First-principles data

Calculations on atomic nitrogen incorporated interstitially just below the Si-terminated (10-12) facet of NbSi2 (most favorable subsurface site in the top 2.15 Å for the most weakly adsorbed atom at a coverage of 4.9 N atoms per nm² (5 per supercell), the rest left on the surface) with rev-vdW-DF2 yield a N z-coordinate relative to the top atoms of the clean slab (positive towards vacuum) of -0.77 Å, a N–Si NN distance of 1.82 Å, a N–Nb NN distance of 2.00 Å, a shortest distance from this nitrogen atom to another nitrogen atom of the layer of 2.71 Å and a Bader effective charge of N of -1.88 e.
With rev-vdW-DF2, we obtain for the activated complex for nitrogen diffusion into the (100) face of molybdenum (N coverage 1.3 atoms/nm², between the most stable subsurface sites at depths of up to 2.15 Å and 2.15–4.3 Å) a N z-coordinate relative to the top atoms of the clean slab (positive towards vacuum) of -3.85 Å, a N–Mo NN distance of 1.95 Å and a Bader effective charge of N of -1.34 e.
With rev-vdW-DF2, we obtain for the transition state for diffusion of N into the stepped Ru(10-15) surface (1.0 N atoms/nm², between its most stable site up to 2.15 Å deep and that 2.15 to 4.3 Å deep) a N z-coordinate relative to the top atoms of the clean slab (positive towards vacuum) of -4.57 Å, a N–Ru NN distance of 1.84 Å and a Bader effective charge of N of -0.93 e.
Calculations on subsurface N_i at the Si-terminated hexagonal MoSi2(10-11) surface (most favorable subsurface site in the top 2.15 Å for the most weakly adsorbed atom at a coverage of 9.8 N atoms per nm² (7 per supercell), the rest left on the surface) with rev-vdW-DF2 (remark: the layer reconstructs the surface, and other reconstructions may be lower; a whole plane shifted sideways, so it may depend on the slab's size) yield a N z-coordinate relative to the top atoms of the clean slab (positive towards vacuum) of -0.47 Å, a N–Si NN distance of 1.75 Å, a N–Mo NN distance of 2.20 Å, a shortest distance from this nitrogen atom to another nitrogen atom of the layer of 2.94 Å and a Bader effective charge of N of -1.93 e.